Simulation summary

| formula | system | theory | remark | calculated band gap (counting any defect levels) [eV] |
|---|---|---|---|---|
| polar Pca2₁ HfO2 with anion-site N at 9.38% and charge-compensating O vacancies at 4.69% of the O sites | Hf32O55N6 supercell, zero stress | LDA | not checked against measurements | 3.39 |
| cerium-doped tetragonal-phase ZrO2 (P42/nmc), doping level 12.5% of cation sites | in-plane lattice fixed to the polar phase's (111) plane at 0% biaxial strain, most stable orientation of this phase, one Zr28Ce4O64 special quasirandom structure | HSE06 on r²SCAN+rVV10 geometries | not checked against measurements | 4.12 |